1. hydroxylated (-111) surface of monoclinic ZrO2, with 4.5 bridging OH groups per nm², reaction Ru(tmm)(CO)3 → Ru(tmm)(CO)2* + CO (Ru(tmm)(CO)3 = tricarbonyl(trimethylenemethane)ruthenium) at a full inhibitor layer of 3-hexyne (bound by hexyne + H* → C6H11*; 3.0 per nm²), supercell area 1.33 nm², p_gas = 10 Pa: transition-state theory on r²SCAN+rVV10 (remark: not checked against measurements; from a constrained structure, not a true saddle; the final products' energy is unknown; with estimated vibrations) log10 of net reaction events per site per second at 150 °C, disregarding competing reactions -47.3, log10 of net reaction events per site per second at 250 °C, disregarding competing reactions -38.4, log10 of net reaction events per site per second at 350 °C, disregarding competing reactions -32.4
2. transition state of the gas-phase ligand exchange Ir(CH2CHCHCH2)Cp + AlH3 → IrH(CH2CHCHCH2) + AlH2Cp, 2-step reaction in the singlet state, step 1: ωB97X-D3(BJ) absolute frequency of the imaginary mode 336 cm⁻¹, Ir–Al bond length (additional bond between the reactants) 2.83 Å, Ir-Al Mayer bond order (extra bond between the reactants) 0.28, Hirshfeld partial charge summed over the first reactant's atoms 0.26 e